Computed values

Crystal  Case  Method  Bader charge of the reacting Ga atom at the transition state [e]  Bader charge of the reacting C atom at the transition state [e]
otherwise unpassivated GaN(101̄0) surface  reaction H2(g) + CH3* → H* + CH4(g) (exchange with a surface group; the molecule's H atom bonds to the surface group's C atom, and the rest of the molecule stays on the surface) at a surface Ga atom, N-H at a neighbouring site, 1.32 nm² periodic surface cell  r2SCAN+rVV10  1.64  -0.45